Computed values

crystal	symmetry	case	functional	remark	result
1T-zirconium(IV) sulfide	#164	Nb substituting for Zr (Nb_Zr)	r2SCAN+rVV10 with HSE06 band edges	-	emission FWHM at 300 K for hole capture in charge state 0 0.32 eV
Tm₃B₅O₁₂	#53	Ge substituting for B (Ge_B), site 4h at 0 0.46 0.85	HSE06	4f levels left out	(-1/+1) level relative to the valence band maximum 5.13 eV; (-1/+1) level's depth below the conduction band minimum 2.04 eV
Ga₂SiSe	#122	Se self-interstitial (Seᵢ)	HSE06	further charges may be stable	(-2/0) level relative to the valence band maximum 1.61 eV; (-2/0) level's depth below the conduction band minimum 0.14 eV
W₀.₅V₀.₅B	#63	chemically disordered alloy	r2SCAN	-	ΔHf -0.68 eV atom⁻¹